Computed values

| compound | symmetry | theory | absorption of a small sphere in water (400 to 700 nm) [μm²/μm³] | absorption of a small sphere in water (700 to 1350 nm) [μm²/μm³] |
|---|---|---|---|---|
| tetragonal Mo3PtV4 | P4/mmm | DFT (r2SCAN) | 9.3 | 2.9 |
| ZnGa7Al4 | P-1 | DFT (r2SCAN) | 1.7 | 0.55 |
| tetragonal GePdSr | I41md | DFT (r2SCAN) | 23 | 8.1 |
| MgZr3Zn4 | I4/mmm | DFT (r2SCAN) | 13 | 5.1 |
| orthorhombic Ca6In5 | Immm | DFT (r2SCAN) | 26 | 6.7 |
| tetragonal Ga5HfSc4 | P4/mmm | DFT (r2SCAN) | 13 | 6.8 |
| orthorhombic In2LaRh | Cmcm | DFT (r2SCAN) | 14 | 6.4 |
| tetragonal GeInMg2Rh4 | P4/mmm | DFT (r2SCAN) | 17 | 5.6 |